Calculated properties

formula & method & remark & result \\
\hline
cyclo[C(CH3)CH2CH2CH2CH2]* → cyclo[C(CH3)CH2CH2CH2CH]* + H* on Rh(111) & harmonic transition-state theory on optB88-vdW//rev-vdW-DF2 & the same calculation in rev-vdW-DF2 missed its lab check on barriers & log10 of the rate constant of the forward reaction in s⁻¹ at 200 °C 10.5; log10 of the rate constant of the forward reaction in s⁻¹ at 300 °C 10.9; log10 of the rate constant of the forward reaction in s⁻¹ at 400 °C 11.2; base-10 logarithm of the per-site reverse rate constant in s⁻¹ at 300 °C and unit coverages 6.1 \\
elementary step AlCl2I* → AlCl2* + I* at the Al/Ir-terminated (110) surface of IrAl & harmonic transition-state theory on r2SCAN+rVV10//rev-vdW-DF2 & the same calculation in rev-vdW-DF2 missed its lab check on barriers & log10 of the rate constant of the forward reaction in s⁻¹ at 200 °C 12.4; log10 of the rate constant of the forward reaction in s⁻¹ at 300 °C 12.4; log10 of the rate constant of the forward reaction in s⁻¹ at 400 °C 12.4; base-10 logarithm of the per-site reverse rate constant in s⁻¹ at 300 °C and unit coverages 10.0; log10 of the reaction probability per gas-surface collision at 300 °C 0.0 \\
elementary step TiNCl3* → TiNCl2* + Cl* at the N/Ti-terminated (100) surface of TiN & harmonic transition-state theory on optB88-vdW//rev-vdW-DF2 & the same calculation in rev-vdW-DF2 missed its lab check on barriers & log10 of the rate constant of the forward reaction in s⁻¹ at 200 °C 6.0; log10 of the rate constant of the forward reaction in s⁻¹ at 300 °C 7.2; log10 of the rate constant of the forward reaction in s⁻¹ at 400 °C 8.0; base-10 logarithm of the per-site reverse rate constant in s⁻¹ at 300 °C and unit coverages 8.9 \\
ZnF2* → ZnF* + F* on Ru(0001) & harmonic transition-state theory on RPBE//rev-vdW-DF2 & no saddle was found on the path & log10 of the rate constant of the forward reaction in s⁻¹ at 200 °C 13.0; log10 of the rate constant of the forward reaction in s⁻¹ at 300 °C 13.1; log10 of the rate constant of the forward reaction in s⁻¹ at 400 °C 13.1; base-10 logarithm of the per-site reverse rate constant in s⁻¹ at 300 °C and unit coverages 9.8; log10 of the reaction probability per gas-surface collision at 300 °C 0.0 \\